DFT results

Zr2NiGe2 (C2/m) by DFT (r2SCAN) => mean ε2 over 800–2500 nm (interband only, no Drude term) 29
Zr6Ru5Cu (Immm) by DFT (r2SCAN) => mean ε2 over 800–2500 nm (interband only, no Drude term) 38
ScPt6Sn (P4/mmm) by DFT (r2SCAN) => mean ε2 over 800–2500 nm (interband only, no Drude term) 26
CaCoGa5 (P4/mmm) by DFT (r2SCAN) => mean ε2 over 800–2500 nm (interband only, no Drude term) 35
Ti4Zn2In5 (P2/m) by DFT (r2SCAN) => mean ε2 over 800–2500 nm (interband only, no Drude term) 37
hexagonal ScRuSi by DFT (r2SCAN) => mean ε2 over 800–2500 nm (interband only, no Drude term) 18
ScIr2Si (Cmcm) by DFT (r2SCAN) => mean ε2 over 800–2500 nm (interband only, no Drude term) 40
Y2Pd2Sn (Cmmm) by DFT (r2SCAN) => mean ε2 over 800–2500 nm (interband only, no Drude term) 26
NdAu3Al7 (R-3c) by DFT (r2SCAN) => mean ε2 over 800–2500 nm (interband only, no Drude term) 26
Ba2MgPt4Sb3 (P-4m2) by DFT (r2SCAN) => mean ε2 over 800–2500 nm (interband only, no Drude term) 20
Cu2Ag7 (I4/mmm) by DFT (r2SCAN) => mean ε2 over 800–2500 nm (interband only, no Drude term) 5.0
MgPt6Bi (P4/mmm) by DFT (r2SCAN) => mean ε2 over 800–2500 nm (interband only, no Drude term) 36
Zr2Pd9Ag (P4/mmm) by DFT (r2SCAN) => mean ε2 over 800–2500 nm (interband only, no Drude term) 24
Sc2SnAs (Cmcm) by DFT (r2SCAN) => mean ε2 over 800–2500 nm (interband only, no Drude term) 15
CaRu2GeN (Cmcm) by DFT (r2SCAN) => mean ε2 over 800–2500 nm (interband only, no Drude term) 28
MgPd2Au8 (Immm) by DFT (r2SCAN) => mean ε2 over 800–2500 nm (interband only, no Drude term) 25